Task: estimate the r2SCAN+rVV10 result for a Cl atom (bonded to Zn of the surface) of reacted SiMe3Cl (split into C3H9Si (on O) and Cl (on Zn)) on ZnO(0001) (wurtzite, hydroxylated, 5.6 bridging OH/nm²) (areal coverage of 0.92 per square nanometer) (remark: the slab has an unscreened polarization field; other products may be lower).
Answer: adsorbate–substrate bond distance d(Cl–Zn) 2.40 Å and height above the topmost non-hydrogen atom of the adsorbate-free surface 0.6 Å